Calculated properties

| Compound | Space group | Case | Functional | Remark | Result |
|---|---|---|---|---|---|
| Lu3O8 | P-62m | - | PBEsol | - | formation energy -1.61 eV/atom |
| C4H8N2O2Se | P-1 | - | r2SCAN+D3(BJ) | - | calculated smallest direct gap 2.686 eV |
| Zn4TeSSe2 | Cm | - | PBEsol | - | volume 22.8 Å³/atom |
| Be2SnPbBi4 | I-4 | - | PET-OMAD-S (machine-learned potential) | - | bulk modulus 42 GPa |
| Pd8Mn | I4/mmm | - | MACE-MPA-0 (machine-learned potential) | - | lowest optical phonon at the zone centre (negative if imaginary) 100.1 cm⁻¹ |
| Ba3SrAu2O | C2/m | - | optB86b-vdW | - | density of states within about 0.2 eV of the Fermi level 0.764 states/eV per atom |
| Mn2B | I4/mcm | pressure: 8 GPa | SCAN | - | density of states within about 0.2 eV of the Fermi level 0.746 states/eV per atom |
| CuNiO2 | C2/m | spins 120° spiral | PBEsol | - | mean distance to the nearest neighbour 1.974 Å |
| MgMn3SeSTe2 | Cm | - | HSE06 | - | magnetic moment 1.88 μB/atom |
| MnP-type VS | - | -2.4% (010) biaxial strain | MGGAC | - | density of states within about 0.2 eV of the Fermi level 0.832 states/eV per atom |
| Fe6CoMn2Ni3 | P4mm | - | PBEsol | doubtful | volume 10.6 Å³/atom |
| Cd2Sn2ZnSe5 | R3m | pressure: 3 GPa | PBEsol | - | density of states within about 0.2 eV of the Fermi level 0.117 states/eV per atom |
| AgBC4PN3 | R3m | +2.4% uniaxial strain along [11-20] | r2SCAN | doubtful | electron effective mass 2.95 m_e |
| SrBiO3 | P21/c | (010) biaxial strain, ε∥ = +3%, ε⊥ = 0 | r2SCAN | - | mean distance to the nearest neighbour 2.264 Å; shortest distance from Bi to its first shell of neighbours 2.156 Å; longest distance from Bi to its first shell of neighbours 2.401 Å |
| L12 LaSn3 | Pm-3m | - | AM05 | without LO-TO splitting | highest zone-center phonon 150 cm-1 |
| CH8N4O4S | P-1 | at 1.5 GPa | r2SCAN+D3(BJ) | - | lattice constant a 5.840 Å; lattice constant b 7.285 Å; lattice constant c 7.454 Å; density 1.999 g/cm³; mean distance to the nearest neighbour 1.171 Å; shortest distance from H to its first shell of neighbours 1.012 Å |
| CaCuO2 | Cmmm | under uniaxial strain of +1.5% in the [001] direction, other dimensions fixed | PBEsol | - | density of states within about 0.2 eV of the Fermi level 0.270 states/eV per atom; energy relative to the unstrained cell 1.502 meV/atom; uniaxial stress, positive in tension 2.766 GPa |
| Al4SnC2Se | P-6m2 | - | PBEsol | - | volume 14.0 Å³/atom |
| YAu3B2 | P6/mmm | - | vdW-DF2 | - | formation energy 0.31 eV/atom |
| Al4NP2As | P3m1 | - | PET-MAD-S 1.6 (machine-learned potential) | - | shear modulus (Hill average) 45.55 GPa; Young's modulus (Hill average) 117.4 GPa; elastic constant C11 144.0 GPa; elastic constant C12 69.10 GPa; elastic constant C13 52.60 GPa; elastic constant C33 197.7 GPa |
| Ti2Zr2S7Se | P3m1 | - | PET-OMat-S+D3(BJ) (machine-learned potential) | - | lowest optical phonon at the zone centre (negative if imaginary) 20.78 cm⁻¹ |
| RbAgHgS2 | I-4m2 | - | PET-OMAD-S (machine-learned potential) | - | volume 24.2 Å³/atom |
| Fr2ZnCdAs2 | P-6m2 | +1.5% (0001) biaxial strain | HSEsol+SOC | doubtful: so small a gap may close between the k-points | calculated band gap 0.02 eV |
| ordered SrTe0.75S0.25 | Pm-3m | - | HSE06@PBE | - | calculated band gap 2.70 eV |